First-principles data

AlIrTiMg (F-43m), $\mathrm{B_{Al}}$ / r2SCAN with HSE06 band edges / acceptor level (−/0) above E$_{v}$: 1.11 eV / acceptor level (−/0) below E$_{c}$: 0.51 eV / double acceptor level (2−/−) above E$_{v}$: 1.27 eV / double acceptor level (2−/−) below E$_{c}$: 0.35 eV
Ca$_{3}$Si$_{9}$B$_{36}$C (R3m), neutral $\mathrm{V_{C}}$, C-rich / r2SCAN / defect formation energy: 4.54 eV
Al$_{4}$CaS$_{7}$ (Pmn2$_{1}$), $\mathrm{V_{Al}}$, site 4b at 0.25 0.84 0.73 / HSE06 / triple donor level (2+/3+) above E$_{v}$: 0.34 eV / triple donor level (2+/3+) below E$_{c}$: 4.18 eV / double donor level (+/2+) above E$_{v}$: 0.60 eV / double donor level (+/2+) below E$_{c}$: 3.92 eV / transition level (−/+) above E$_{v}$: 1.86 eV / transition level (−/+) below E$_{c}$: 2.66 eV
BaGe2O5 (Cmce), interstitial H, in the growth that favours it most / r2SCAN with HSE06 band edges (remark: further charges may be stable) / defect formation enthalpy with the Fermi energy at midgap: -0.44 eV
GdGa$_{0.375}$Al$_{0.625}$O$_{3}$ (Pnma), chemically disordered alloy / r2SCAN / average magnitude of the local Gd spin moment (atomic spheres): 6.86 μB
TiHoGe (P4/nmm), neutral $\mathrm{V_{Ge}}$, Ge-rich / r2SCAN / ΔE$_{f}$ without atomic relaxation: 3.78 eV / change in the non-4f part of the net moment: -0.8 μB
CdBeTe2 (I-42d), I on Te's site, in the growth that favours it most / r2SCAN+rVV10 with HSE06 band edges / defect formation energy of the +1 charge state for E$_{F}$ at the valence band edge: -0.36 eV / defect formation energy of the -1 charge state for E$_{F}$ at the valence band edge: 3.89 eV
In3GaO6 (Ia-3), In vacancy / r2SCAN with HSE06 band edges / number of unpaired electrons (q = -3): 0.00
C15 Pd$_{2}$Ca, (110) surface, top layer CaPd, then Pd / r2SCAN / work function: 3.08 eV
Ti$_{2}$Sc$_{2}$Co$_{4}$Ge$_{7}$ (I4/mmm), chemically disordered alloy / r2SCAN / ΔE$_{f}$: -0.50 eV atom⁻¹
SiO2 (C2/c), (100) surface, ending in SiO over O / r2SCAN / perpendicular relaxation of the outermost silicon atoms away from the slab's central plane: -0.75 Å / perpendicular relaxation of the outermost oxygen atoms away from the slab's central plane: 0.32 Å
AgLa$_{3}$O$_{6}$ (P2/m), $\mathrm{La_{i}}$ / r2SCAN with HSE06 band edges (remark: further charges may be stable) / number of unpaired electrons (q = +3): 0.00 / number of unpaired electrons (q = +2): 1 / number of unpaired electrons (q = +1): 0.00
luzonite Ga3AlAs4 (P-43m), Ga vacancy / HSE06 / emission FWHM at 300 K for electron capture in charge state -1: 0.27 eV
Ca5Ge3O11 (P-1), interstitial Ge / r2SCAN with HSE06 band edges (remark: further charges may be stable) / transition level (2+/4+) above E$_{v}$: 1.71 eV / transition level (2+/4+) below E$_{c}$: 3.48 eV / transition level (0/2+) above E$_{v}$: 3.14 eV / transition level (0/2+) below E$_{c}$: 2.05 eV
AlMnFe$_{2}$ (I4mm), dilute Te impurity / r2SCAN (remark: it replaces Al) / solution energy at the solubility limit: 2.10 eV / ΔV: 9.3 Å³ per solute atom
Ru$_{3}$Cu$_{2}$O$_{8}$ (C2/m), (42-1) surface, top layer Cu, then Ru$_{3}$O$_{8}$ / r2SCAN / work function: 5.22 eV
LiBeN (P21/c), N vacancy / r2SCAN with HSE06 band edges / acceptor level (−/0) above E$_{v}$: 3.90 eV / acceptor level (−/0) below E$_{c}$: 0.00 eV
Ba2Mn3As2O2 (I4/mmm), (112) surface, ending in half a plane of Mn over Ba / r2SCAN / perpendicular relaxation of the outermost manganese atoms away from the slab's central plane: -0.29 Å
Mo$_{3}$WSe$_{8}$ (P-6m2), (0001) surface, top layer Se, then Mo, Se, Se and W, from the bulk band edges / HSE06 / valence band maximum below the vacuum level: 5.31 eV
CaCuSb (P63/mmc), interstitial Sb, in the growth that favours it most / r2SCAN with HSE06 band edges (remark: further charges may be stable) / defect formation enthalpy with the Fermi energy at midgap: 1.90 eV
PtMn (P4/mmm), dilute Ga impurity / r2SCAN (remark: it replaces Mn; with a chemical potential of -1.23 eV for the replaced atom) / solution energy referenced to the solute's elemental chemical potential: -0.79 eV
AlZn$_{2}$AuSr (Imm2), (011) surface, top layer half a layer of Sr, then Zn / r2SCAN / work function: 2.95 eV
Cd2TeSe (P3m1), (10-12) surface, ending in half a plane of Cd over Se, from the bulk band edges / HSE06 / conduction band minimum below the vacuum level: 4.89 eV
MgGeN$_{2}$ (I-42d), $\mathrm{Mg_{Ge}}$, in equilibrium with the phases into which the crystal would decompose / r2SCAN with HSE06 band edges (remark: further charges may be stable) / defect formation energy of the -1 charge state for E$_{F}$ at the valence band edge: 5.08 eV / defect formation energy of the -2 charge state for E$_{F}$ at the valence band edge: 6.91 eV
Ca$_{3}$SrO$_{4}$ (Pm-3m), $\mathrm{Sr_{Ca}}$, in the growth that favours it most / r2SCAN with HSE06 band edges / defect formation enthalpy with the Fermi energy at midgap: 0.03 eV
brannerite-type V$_{2}$MgO$_{6}$ (C2/m), $\mathrm{Mg_{V}}$ / r2SCAN with HSE06 band edges / triple donor level (2+/3+) above E$_{v}$: 0.12 eV / triple donor level (2+/3+) below E$_{c}$: 4.04 eV / acceptor level (−/0) above E$_{v}$: 2.52 eV / acceptor level (−/0) below E$_{c}$: 1.64 eV / double acceptor level (2−/−) above E$_{v}$: 2.53 eV / double acceptor level (2−/−) below E$_{c}$: 1.63 eV
half-Heusler PdScSb (F-43m), $\mathrm{N_{Sb}}$ / r2SCAN with HSE06 band edges (remark: further charges may be stable) / number of unpaired electrons (q = -1): 1 / number of unpaired electrons (q = -2): 0.00
Ru2HfSi (Fm-3m), As on Si's site / DD-RSH-CAM / donor level (0/+) above E$_{v}$: 0.64 eV / donor level (0/+) below E$_{c}$: 0.00 eV
GaCr$_{2}$V$_{3}$ (P4/mmm), (101) surface, top layer VCr, then VGa / r2SCAN / surface energy γ: 2.42 J/m^2
SrCa2Se3 (P-3m1), La on Ca's site / r2SCAN+rVV10 with HSE06 band edges / donor level (0/+) above E$_{v}$: 2.90 eV / donor level (0/+) below E$_{c}$: 0.07 eV
SnBe$_{2}$GeAs$_{4}$ (I-4), $\mathrm{Sb_{Sn}}$ / r2SCAN with HSE06 band edges / donor level (0/+) above E$_{v}$: 0.97 eV / donor level (0/+) below E$_{c}$: 0.33 eV
LiPrO2 (P21/c), C on O's site, site 4e at 0.41 0.24 0.98 / HSE06 (remark: further charges may be stable; 4f levels left out) / transition level (3+/4+) above E$_{v}$: 2.38 eV / transition level (3+/4+) below E$_{c}$: 2.58 eV / triple donor level (2+/3+) above E$_{v}$: 2.52 eV / triple donor level (2+/3+) below E$_{c}$: 2.44 eV / transition level (0/2+) above E$_{v}$: 2.67 eV / transition level (0/2+) below E$_{c}$: 2.29 eV